According to rev-vdW-DF2, the band of the Mo-C stretch of CH2 bonded to C and Mo (one mode per cell) at the reacting site after the step O-MoCl4* + BEt3 → O-MoEtCl3* + BEt2Cl (earlier: MoCl5 binds at O-H and loses Cl as HCl) on low-cristobalite SiO2(101) (single-silanol coverage: 4.9 nm⁻²) (cell area 1.6 nm²) (remark: the product may have lower forms) has a ⟨d⟩ of the stretching bonds of 2.138 angstrom.